Simulation summary

At the DFT (r2SCAN) level, a La5Sn3C(10-10) slab (P63/mcm) (terminated by Sn over La) shows a scalar surface stress ½ Tr f (positive if tensile) of 0.1 N/m.
According to DFT (r2SCAN), a Hf2Ti2C3(001) slab (C2/m) (terminated by Ti over C) has a scalar surface stress ½ Tr f (positive if tensile) of 1.2 N/m.
At the DFT (r2SCAN) level, a LaIr2Ga2(001) slab (I4/mmm) (terminated by half a plane of La over Ga) shows a scalar surface stress ½ Tr f (positive if tensile) of 0.5 N/m.
At the r2SCAN+rVV10 level, a NiSc7Br12(10-10) slab (R-3) (terminated by Br over Br, Br, Sc, Br, Sc, Br, ScBr and NiSc) shows a scalar surface stress ½ Tr f (positive if tensile) of 0.0 N/m.